First-principles data

Compound & Symmetry & Theory & Enthalpy of mixing ΔH$_{mix}$ from the C2/m end members ZrGeO$_4$ and HfGeO$_4$ [meV/atom] \\
\hline
HfZrGe$_2$O$_8$ & Cm, No. 8 & PBEsol & 0.093 \\